Computed values

At the DD-RSH-CAM level, Hf on the Al site in cubic AlGa<sub>3</sub>P<sub>4</sub> in P-43m (alloy with ordered site occupancies) (remark: spin-orbit coupling matters here, and is left out; less sure for a partly filled d or f shell; this method missed its lab check) shows a (+1/0) charge transition level above the VBM of 1.77 eV and a (+1/0) charge transition level below the CBM of 0.61 eV.
According to HSE06, Rh on the Zr site in monoclinic ZrO<sub>2</sub> (charge +2, spin 3/2, about C1 symmetry, nucleus: Zr with 7 O at 2.03 to 2.29 Å, 3.8 Å from the atom with the most spin) (remark: hardly checked against measurements for such a metal; a lower, rearranged state exists; the isotropic part is numerically unsure by about 3 MHz; the isotropic part lacks core polarization) has an A(⁹¹Zr) principal value (smallest in magnitude) of 2.69 MHz, a zirconium-91 principal hyperfine coupling (intermediate in magnitude) of 3.23 MHz and an A(⁹¹Zr) principal value (largest in magnitude) of 3.96 MHz.
At the PBEsol (partly with r2SCAN force constants) + T-matrix level, Ni on the Ga site in GaN (charge state -1, 2 unpaired electrons) (remark: not checked against measurements; the defect's scattering is probably a little low; a charged defect's resonance can depend on the cell's size; leaves out scattering by the defect's spin or reorientation; from a small supercell, whose images affect the defect strongly; sensitive to a small gap between the defect's levels) shows a frequency of the lowest phonon-scattering resonance, sharp or broad, determined from scattering phase shifts of 3.3 THz.
At the RPBE//rev-vdW-DF2 level, N<sub>2</sub>H<sub>4</sub> on Ru(10-15) in the presence of preadsorbed acac (1.8 ligands/nm²) (1.69 nm² cell, acac: acetylacetonate) (remark: the same calculation in rev-vdW-DF2 missed its lab check on clean surfaces) shows an E<sub>ads</sub> (negative if bound) of -1.25 eV.